{"formula": "α-Be17Ti2", "case": "(0001) facet", "xc": "r2SCAN", "γ_surf [J/m²]": 2.53}
{"formula": "magnesium arsenide (Mg3As2)", "sg": "Fdd2, no. 43", "case": "(100) facet", "xc": "r²SCAN+rVV10", "γ_surf [J/m²]": 0.80}
{"formula": "Ti4CdBa3O12", "sg": "Im-3m, no. 229", "case": "(310) facet", "xc": "r2SCAN", "γ_surf [J/m²]": 1.03}
{"formula": "PtNi2Fe", "sg": "P4/mmm, no. 123", "case": "(110) facet", "xc": "r2SCAN", "γ_surf [J/m²]": 2.40}